First-principles data

r2SCAN molecular dynamics predicts that the recoil ejection of Cu from the surface of (100) surface of copper, initially bare, with 1.0 chlorine atoms added per square nanometer (out-of-plane outward kick to Cu, surface bonds 8 Cu-Cu and 1 Cu-Cl, 1.67 Å below the highest atom, 1.01 nm² cell, T 0 K) (remark: this method missed its lab check on differences between elements' cohesive energies; it probably has to squeeze past another atom; from the kinematics of one elastic head-on hit from behind, so not a sputtering threshold) has a lowest helium ion kinetic energy that can impart the threshold recoil of 23.3 eV, a lowest neon ion kinetic energy that can impart the threshold recoil of 7.10 eV, a lowest argon ion kinetic energy that can impart the threshold recoil of 5.48 eV, a lowest krypton ion kinetic energy that can impart the threshold recoil of 5.30 eV, a lowest xenon ion kinetic energy that can impart the threshold recoil of 5.91 eV and a knock-on threshold (incident electron energy) of 133 keV.
r2SCAN molecular dynamics gives the recoil ejection of Al from the surface of AlN(10-10) with every top-layer Al capped by one OH group and every top-layer N capped by one H (Al atom 3.09 Å below the topmost atom, with 4 Al-N bonds to the surface, recoil along the outward surface normal, 0.93 nm² cell, 0 K) (remark: not checked against measurements; it probably has to squeeze past another atom; a weaker kick sends it skimming sideways, and might free it in the end; from the kinematics of one elastic head-on hit from behind, so not a sputtering threshold) a lowest helium ion kinetic energy that can impart the threshold recoil of 54.8 eV, a lowest neon ion kinetic energy that can impart the threshold recoil of 25.2 eV, a lowest argon ion kinetic energy that can impart the threshold recoil of 25.6 eV, a lowest krypton ion kinetic energy that can impart the threshold recoil of 33.4 eV, a lowest xenon ion kinetic energy that can impart the threshold recoil of 43.6 eV and a knock-on threshold (incident electron energy) of 245 keV.
r2SCAN molecular dynamics predicts that the recoil ejection of O from the surface of bare amorphous Al2O3 (O atom 0.71 Å below the topmost atom, with 3 O-Al bonds to the surface, recoil along the outward surface normal, 1.11 nm² cell, 0 K) (remark: not checked against measurements; a learned potential made the glass; from the kinematics of one elastic head-on hit from behind, so not a sputtering threshold) has a lowest helium ion kinetic energy that can impart the threshold recoil of 18.5 eV, a lowest neon ion kinetic energy that can impart the threshold recoil of 12.0 eV, a lowest argon ion kinetic energy that can impart the threshold recoil of 14.5 eV, a lowest krypton ion kinetic energy that can impart the threshold recoil of 22.0 eV, a lowest xenon ion kinetic energy that can impart the threshold recoil of 30.6 eV and a knock-on threshold (incident electron energy) of 80.2 keV.
r2SCAN molecular dynamics gives the recoil ejection of Al from the surface of (111) surface of aluminum, initially bare, with 7.3 oxygen atoms added per square nanometer (out-of-plane outward kick to Al, surface bonds 8 Al-Al and 2 Al-O, 0.70 Å below the highest atom, 0.83 nm² cell, T 0 K) (remark: this method missed its lab check on differences between elements' cohesive energies; from the kinematics of one elastic head-on hit from behind, so not a sputtering threshold) a lowest helium ion kinetic energy that can impart the threshold recoil of 15.3 eV, a lowest neon ion kinetic energy that can impart the threshold recoil of 7.04 eV, a lowest argon ion kinetic energy that can impart the threshold recoil of 7.16 eV, a lowest krypton ion kinetic energy that can impart the threshold recoil of 9.35 eV, a lowest xenon ion kinetic energy that can impart the threshold recoil of 12.2 eV and a knock-on threshold (incident electron energy) of 78.7 keV.
r2SCAN molecular dynamics predicts that the recoil ejection of Cl from the surface of 1L MoS2 with 1.4 Cl_S substitutions per nm² (topmost Cl, bonded to 3 Mo atoms of the slab, initial velocity along the outward normal, 1.40 nm² supercell, T = 0 K) (remark: not checked against measurements; the fragment may still share charge with the slab where its flight was stopped; from the kinematics of one elastic head-on hit from behind, so not a sputtering threshold) has a lowest helium ion kinetic energy that can impart the threshold recoil of 8.29 eV, a lowest neon ion kinetic energy that can impart the threshold recoil of 3.27 eV, a lowest argon ion kinetic energy that can impart the threshold recoil of 3.03 eV, a lowest krypton ion kinetic energy that can impart the threshold recoil of 3.62 eV, a lowest xenon ion kinetic energy that can impart the threshold recoil of 4.51 eV and a knock-on threshold (incident electron energy) of 46.7 keV.
r2SCAN molecular dynamics predicts that the recoil ejection of H from the surface of (110) surface of molybdenum, initially bare, with 28.6 hydrogen atoms added per square nanometer (0.84 nm² slab at 0 K, outermost H launched along the outward normal, 1 bond to substrate Mo) (remark: this method missed its lab check on differences between elements' cohesive energies; from the kinematics of one elastic head-on hit from behind, so not a sputtering threshold) has a lowest helium ion kinetic energy that can impart the threshold recoil of 4.30 eV, a lowest neon ion kinetic energy that can impart the threshold recoil of 15.3 eV, a lowest argon ion kinetic energy that can impart the threshold recoil of 28.8 eV, a lowest krypton ion kinetic energy that can impart the threshold recoil of 58.8 eV, a lowest xenon ion kinetic energy that can impart the threshold recoil of 91.4 eV and a knock-on threshold (incident electron energy) of 1.27 keV.
r2SCAN molecular dynamics predicts that the recoil ejection of O from the surface of initially bare cubic TaN(100), then modified (added O: 5.2 per nm²) (topmost O, bonded to 2 Ta atoms of the slab, initial velocity along the outward normal, 0.77 nm² supercell, T = 0 K) (remark: not checked against measurements; r2SCAN probably overstates the slab's magnetism; from the kinematics of one elastic head-on hit from behind, so not a sputtering threshold) has a lowest helium ion kinetic energy that can impart the threshold recoil of 13.5 eV, a lowest neon ion kinetic energy that can impart the threshold recoil of 8.74 eV, a lowest argon ion kinetic energy that can impart the threshold recoil of 10.6 eV, a lowest krypton ion kinetic energy that can impart the threshold recoil of 16.0 eV, a lowest xenon ion kinetic energy that can impart the threshold recoil of 22.3 eV and a knock-on threshold (incident electron energy) of 59.4 keV.